DFT results

compound  symmetry  system  method  remark  result
diamond cubic Si  -  iron–hydrogen defect pair (Fe_{i}–H_{i}), charge +2, spin 3/2, about Cs symmetry, nucleus: Si with 1 H at 1.59 Å, 3 Si at 2.34 to 2.41 Å and 1 Fe at 2.47 Å, 2.47 Å from the atom with the most spin  DD-PBE0 on HSE06 geometries  rough, as it's sensitive to the k-mesh; the isotropic part lacks core polarization  ²⁹Si Fermi contact term -5.74 MHz; b(²⁹Si) (A∥ = a + 2b) -3.77 MHz
gas-phase reaction RuO → Ru + O  -  -  r²SCAN-D4//PBE0-D3(BJ)  not checked against measurements; spin-orbit coupling is treated only roughly  enthalpy of bond dissociation at 298 K 504.1 kJ/mol
bromine transfer from adsorbed SiBr3 to the Si-terminated (10-11) surface of hexagonal MoSi2 to form adsorbed SiBr2  -  -  RPBE//rev-vdW-DF2  not checked against measurements; the surface itself rearranges  reaction energy with each species adsorbed separately -0.89 eV
SiH4(ads) on Si0.5Ge0.5(100)-(2×1)-H, with two H per dimer, one on each atom  -  intact molecule, surface coverage 0.82 nm^-2  HSE06-D3//r²SCAN+rVV10  not checked against measurements; one random arrangement of the alloy  energy of adsorption, negative when adsorption is favorable -0.31 eV
reactant complex of the gas-phase reaction HfCp2Cl2 + cyclo[OSiH2OSiH2OSiH2] → Hf(OSiH2OSiH2OSiH2Cl)Cp2Cl  -  singlet; second reactant: a molecular model of a siloxane ring of three Si; surface modeled: silica  ωB97X-D3(BJ)  -  S − S(separated reactants) at 298 K and 1 bar -176.5 J/(mol K); Σq_Hirshfeld (atoms of reactant 1) 0.10 e
rearranged form of amorphous InGaZnO4 with OH  -  recoil ejection of Ga(OH) from the surface, COM kick to Ga(OH) along the outward normal, 3 Ga-O bonds to slab, group's Ga at depth 2.48 Å from topmost atom, A_cell = 1.16 nm², T = 0 K  r²SCAN molecular dynamics  not checked against measurements; a learned potential made the glass  residual outward E_trans of escaped GaO(OH) (est., E_recoil = 19.68 eV) 5.99 eV
Sb on Se's site in free-standing monolayer 2H-MoSe2  -  -  r²SCAN+rVV10  -  stable defect charge q (EF = midgap) -1 e
anion dissociation (AlH2⁻ → AlH⁻ + H, gas phase)  -  -  ωB97M-V//ωB97X-D3(BJ)  not checked against measurements  0 K dissociation energy 2.98 eV
clean (0001) surface of ruthenium  -  reaction Hf(NO3)4 → HfN4O12* (with its ring open) at a full inhibitor layer of butanethiol (bound by BuSH → C4H9S* + ½ H2; 5.7 per nm²), less one molecule per cell,, A = 1.57 nm² per cell  optB88-vdW//r²SCAN+rVV10  not checked against measurements; the inhibitors move aside, over an unknown barrier  ΔE, separated reactants → adsorbed products -2.29 eV
gaseous ReOF3⁺  -  cation of: trifluorooxorhenium  ωB97M-V//ωB97X-D3(BJ)  -  ground-state multiplicity 2
gaseous AlMe2(dmp)  -  name: (3-dimethylaminopropyl)dimethylaluminium  binary-encounter-Bethe (BEB) theory on Hartree-Fock orbitals with an ωB97M-V threshold  not checked against measurements  total electron-impact ionization cross section at 10 eV 0.339 Å²; total electron-impact ionization cross section at 12 eV 1.11 Å²; total electron-impact ionization cross section at 15 eV 3.25 Å²; total electron-impact ionization cross section at 20 eV 8.56 Å²; total electron-impact ionization cross section at 30 eV 16.4 Å²; total electron-impact ionization cross section at 50 eV 22.9 Å²
Al  Fm-3m  oxygen interstitial (O_{i}), P_O2 = 1 bar, solid solution only, compounds not considered  r²SCAN+rVV10 on rescaled r²SCAN geometries  the same calculation in r2SCAN missed its lab check on heats of solution; beyond the dilute limit, so only a formal value  log10 of the equilibrium concentration of dissolved O in atoms per host atom at 100 °C 44.5; log10 of the equilibrium concentration of dissolved O in atoms per host atom at 400 °C 22.7; log10 of the equilibrium concentration of dissolved O in atoms per host atom at 800 °C 12.6
a-In–Ga–Zn–O with cation ratio In:Ga:Zn = 2:1:1  -  Ga atom (bonded to 4 O; 3.07 Å from the defect) at interstitial H (charge -1; as a hydroxyl; nearest metals Ga at 2.4 Å, Zn at 2.5 Å, In at 2.6 Å, Zn at 2.7 Å and Ga at 3.1 Å)  r2SCAN  not checked against measurements; a learned potential made the glass; metals trap two of the electrons, and in HSE06 such forms are almost never as stable as charge +1; includes a lasting rearrangement of the glass; without the cell's charged background, about 0.2 eV higher per unit of positive charge; with the core hole its sign may differ  Ga 1s BE shift (initial state only) vs. mean Ga BE of the defect-free film 0.18 eV; initial-state Ga 1s core-level binding energy shift relative to the same atom in the defect-free structure 0.20 eV
gaseous GaHI2  -  name: hydridodiiodogallium  ωB97M-V//ωB97X-D3(BJ)  -  ionization energy without geometry relaxation 9.56 eV
clean (110) surface of copper  -  reaction aniline → C6H6N* + H* (by C-H scission), A = 1.08 nm² per cell  r²SCAN+rVV10  -  transition-state Bader charge of the reacting Cu atom 0.17 e; transition-state Bader charge of the reacting C atom -0.24 e; transition-state Bader charge of the reacting H atom -0.09 e
β-Si3N4(0001) surface with OH and NH densities of 6.0 and 6.0 nm⁻², respectively  -  trichloro(cyclopentadienyl)hafnium adsorbed, A = 1.50 nm² per cell  r²SCAN+rVV10  not checked against measurements; includes a surface proton's move; the slab has a lower form  adsorption energy for molecular (undissociated) adsorption, negative if favorable -1.19 eV
amorphous In-Ga-Zn oxide (In:Ga:Zn = 5:1:6)  -  Zn atom (bonded to 5 O; 2.81 Å from the defect) at an O vacancy holding one H (charge -1; as H on metal; the missing O was bonded to 1 In and 3 Zn; nearest metals Zn at 1.6 Å, Zn at 1.8 Å, In at 2.0 Å, Zn at 2.2 Å and Zn at 3.1 Å)  r2SCAN  such values missed their lab check; a learned potential made the glass; it may ionize in a larger cell; metals trap two of the electrons, and in HSE06 such forms are almost never as stable as charge +1  ⁶⁷Zn NMR quadrupolar coupling parameter C_Q 28.2 MHz; η (EFG) 0.33
amorphous HfO2 surface with an OH density of 6.7 nm⁻²  -  reaction O-H* + HfCp2Me2 → O-Hf(C5H5)Me2* + CpH (HfCp2Me2 = bis(cyclopentadienyl)dimethylhafnium) at a full inhibitor layer of acetylacetone (enol) (bound by Hacac + OH* → C5H7O2* + H2O; 3.3 per nm²), less one molecule per cell,, A = 1.19 nm² per cell  r²SCAN+rVV10  not checked against measurements; from a constrained structure, not a true saddle; one patch of a glass that a learned potential made  energy of the transition state with respect to the separated reactants 3.50 eV; barrier height measured from the adsorbed state 4.12 eV; change in transition-state energy due to the inhibitor (inhibited − uninhibited, most favorable site on each) 3.53 eV
the reaction 1/2 [Cu(iPr-amd)]2(g) + 2 Al(C2H5)3(g) → CuAl(s) + Al(iPr-amd)(C2H5)2(g) + 4 C2H4(g) + 2 H2(g)  -  iPr-amd: N,N'-diisopropylacetamidinate  optB88-vdW//rev-vdW-DF2  this method missed its lab check, putting depositions too far uphill  reaction energy (electronic) 1.05 eV; ΔG at 200 °C with each gas at 1 bar -2.22 eV; ΔG at 300 °C with each gas at 1 bar -2.79 eV; ΔG at 400 °C with each gas at 1 bar -3.36 eV
V_O in the a-Al2O3/Mo(110) stack (two Mo(110) electrodes, O excess of 6.2 nm⁻²)  -  interface 1, a-Al2O3 side, 8.2 Å from the electrode's surface plane, site bonded to 3 Al, 8.9×10¹³ /cm²  LAK  one site in one model; only metastable here  charge state adopted at the electrode's Fermi energy 0.00 e; defect-to-electrode electron transfer (Bader charge analysis) 0.00
Co/Si-terminated CoSi2(110) with an adlayer of Cl atoms  -  in-plane cell area 1.21 nm²  RPBE//rev-vdW-DF2  not checked against measurements  average formation energy per adsorbate at a coverage of 0.8 nm⁻², relative to gas-phase Cl2 -1.61 eV; average formation energy per adsorbate at a coverage of 3.3 nm⁻², relative to gas-phase Cl2 -1.56 eV; average formation energy per adsorbate at a coverage of 4.9 nm⁻², relative to gas-phase Cl2 -1.52 eV; average formation energy per adsorbate at a coverage of 6.6 nm⁻², relative to gas-phase Cl2 -1.49 eV; average formation energy per adsorbate at a coverage of 8.2 nm⁻², relative to gas-phase Cl2 -1.43 eV; average formation energy per adsorbate at a coverage of 9.9 nm⁻², relative to gas-phase Cl2 -1.38 eV
gaseous AlH2(iBu)  -  name: dihydrido(isobutyl)aluminium  ωB97X-D3(BJ)  -  Hirshfeld charge q(Al) 0.49 e; Hirshfeld net atomic charge of each hydrogen atom bonded only to the central aluminum atom -0.17 e; Hirshfeld charge on the isobutyl ligand -0.15 e
anatase TiO2 with 1 Al for Ti and 1 Sb for Ti in 16 formula units  -  lowest arrangement found, stress-free, space group Pmm2, the ideal anatase cell's axes a ≤ b  LDA  not checked against measurements  cell length a 3.741 Å; lattice constant b 3.743 Å; c-axis length 9.513 Å; cell volume divided by the number of formula units 33.30 Å³
dissociative electron capture by gaseous TaCl4(OCH2CF3) to give TaCl3(OCH2CF3)⁻ and atomic chlorine  -  -  PBE0-D3(BJ)//ωB97X-D3(BJ)  not checked against measurements  thermodynamic threshold (T = 0 K) 2.16 eV
the gas-phase dissociative electron attachment e⁻ + SiCl(OSiH3) → Si(OSiH3) + Cl⁻  -  -  CCSD(T)//ωB97X-D3(BJ)  not checked against measurements  thermodynamic threshold (T = 0 K) 1.11 eV
gaseous HfCp(OMe)3  -  name: (cyclopentadienyl)trimethoxohafnium  PBE0-D3(BJ)//ωB97X-D3(BJ)  not checked against measurements  ionization energy without geometry relaxation 8.47 eV; ionization energy (adiabatic) 7.94 eV
bare Si(100), with buckled dimers (p(2×2)) versus dried amorphous SiO2, with strained, exposed Si and 1.4 free OH per nm²  -  initial uptake of AsH3 with no inhibitor, p_precursor = 10 Pa  transition-state theory on optB88-vdW//r²SCAN+rVV10 (no better than guessing on published processes)  r2SCAN+rVV10 missed its lab check on sticking probabilities; first steps on ideal surfaces, not a film's selectivity; one patch of a glass that a learned potential made; the slab has a lower form; this approach missed its lab check on selectivity  log10 of the uptake rate on bare Si over that on dried SiO2 (400 °C) 7.0
clean (110) surface of molybdenum  -  reaction MoCl5 → MoCl4* + Cl* at a full inhibitor layer of HCOOH (bound by HCOOH → CHO2* + ½ H2; 7.2 per nm²), less one molecule per cell,, 1.54 nm² surface unit cell, gas-phase pressure of 10 Pa  transition-state theory on optB88-vdW//r²SCAN+rVV10  not checked against measurements; a product has no bond to the surface, and might desorb; from a constrained structure, not a true saddle; the inhibitors move aside, over an unknown barrier; the product can fall back, so it assumes a further step that takes 1 s; with estimated vibrations  lg(r_net / s⁻¹) per site, competing pathways excluded, T = 250 °C -5.4; lg(r_net / s⁻¹) per site, competing pathways excluded, T = 400 °C -4.2; lg(r_net / s⁻¹) per site, competing pathways excluded, T = 550 °C -4.4
Pca2₁ Hf0.5Zr0.5O2 with 6.25% Cd on cation sites, compensated by vacancies on 3.12% of O sites  -  zero external stress, single Hf15Zr15Cd2O62 SQS cell, concerted ferroelectric switching via tetragonal geometry  r2SCAN  not checked against measurements  activation barrier for ferroelectric switching 46.7 meV per formula unit; energy of the switched state relative to the initial state, with the dopant sites unchanged 29.5 meV per formula unit; ½ΔP on switching, c-axis component 44.0 μC/cm2
single Co adatom on bare α-quartz SiO2(0001), closed by siloxane bridges  -  -  transition-state theory on r²SCAN+rVV10  this method missed its lab check on barriers; a lower route may have been missed; the saddle is unconfirmed; only a scale, as the barrier is under 3 kT  adatom hop rate per path along the second-easiest diffusion direction at 400 °C 2.6e+11 s⁻¹
rearranged form of amorphous Ta2O5 with OH, after adsorbing 6.3 HF per nm²  -  removal of one surface atom as TaF5(g), 1.27 nm² cell  rev-vdW-DF2//r²SCAN+rVV10  not checked against measurements; a rebuilt layer, which a real surface needn't reach; an upper bound; one patch of a glass that a learned potential made  removal energy of the most easily removed site found, with surface species providing any ligands 5.12 eV
Ge-alloyed polar Pca2₁ ZrO2 with Ge on 6.25% of cation sites  -  fully relaxed, one Zr30Ge2O64 SQS, uniform shift-across (SA) switching path through Pbcm, O passing through the cation planes  r²SCAN+rVV10  this method missed its lab check; real films switch at far lower fields  intrinsic switching field from the maximum slope of the energy path, forward 16.4 MV/cm; homogeneous-switching coercive field from the path's steepest slope, backward 16.3 MV/cm